Simulation summary

sodium gallium tin sulfide NaGaSnS4 (space group I-4, No. 82) / HSE / magnetic moment: 0.00 μ_B/atom
Hg3GeO4 (space group P1) / r2SCAN+rVV10 / magnetic moment: 0.00 μ_B/atom
barium indium oxide Ba2InO (space group Cmcm, No. 63) / r2SCAN+rVV10 / magnetic moment: 0.00 μ_B/atom
Bi3Se2S2 (space group C2/m, No. 12) / r²SCAN / magnetic moment: 0.00 μ_B/atom
barium sulfide Ba2S3 (space group I41md, No. 109) / HSEsol / magnetic moment: 0.00 μ_B/atom
calcium silver oxide CaAg2O4 (space group I41/a, No. 88) / r2SCAN+U / magnetic moment: 0.00 μ_B/atom
half-Heusler ScPtSb / r2SCAN+rVV10 / magnetic moment: 0.00 μ_B/atom
CuMg2InSe4 (space group Cm) / r²SCAN / magnetic moment: 0.00 μ_B/atom
GeMoO4 (space group C2/m, No. 12) / HSE / magnetic moment: 0.00 μ_B/atom
β-NaVO3 / r²SCAN / magnetic moment: 0.00 μ_B/atom
potassium zinc tin telluride K2ZnSnTe4 (space group I-42m, No. 121) / r²SCAN / magnetic moment: 0.00 μ_B/atom
intermetallic NbNi4Au (space group F-43m, No. 216) / r²SCAN / magnetic moment: 0.00 μ_B/atom